{"formula": "InPaRu2", "sg": "No. 225", "case": "-1.6% biaxial strain in the (001) plane", "xc": "DFT-PBEsol", "remark": "without LO-TO splitting", "highest optical phonon frequency at Γ [cm-1]": 168}
{"formula": "O5Sn2Zn", "sg": "No. 15", "xc": "rigid-ion Morse (force field)", "remark": "without LO-TO splitting", "highest optical phonon frequency at Γ [cm-1]": 860}
{"formula": "C3HClTe3", "sg": "No. 14", "xc": "rVV10", "remark": "without LO-TO splitting", "highest optical phonon frequency at Γ [cm-1]": 3086}
{"formula": "MgSnZn2O4", "sg": "P2/m", "xc": "MACE-MPA-0 (machine-learned potential)", "remark": "without LO-TO splitting", "highest optical phonon frequency at Γ [cm-1]": 472}
{"formula": "CoNi5", "sg": "No. 189", "xc": "MEAM (force field)", "remark": "without LO-TO splitting", "highest optical phonon frequency at Γ [cm-1]": 306}
{"formula": "C4H10N2O4", "sg": "No. 19", "case": "at 4 GPa", "xc": "HSE06+D3(BJ)", "remark": "without LO-TO splitting", "highest optical phonon frequency at Γ [cm-1]": 3627}
{"formula": "C2H4N2S2", "sg": "No. 14", "xc": "HSE06+D3(BJ)", "remark": "without LO-TO splitting", "highest optical phonon frequency at Γ [cm-1]": 3290}
{"formula": "GaInO4Zn", "sg": "No. 160", "xc": "DFT-PBEsol", "remark": "without LO-TO splitting", "highest optical phonon frequency at Γ [cm-1]": 625}